Computed values

CH3-functionalized a-SiO2 with 4.1 Si-CH3 sites per nm², C atom (in a molecule with no bond to the surface; bonded to H and 2 C; one of 5 alike) of intact adsorbed PhSH, at a coverage of 0.69/nm² by HSE06 ΔSCF on r2SCAN+rVV10 geometries (remark: not checked against measurements; one small patch, and a learned potential made the glass) → core-level C 1s binding-energy shift (relative to C bonded to H and 2 C in gaseous PhSH, 1.39 and 1.40 Å from its heavy neighbours) -1.15 eV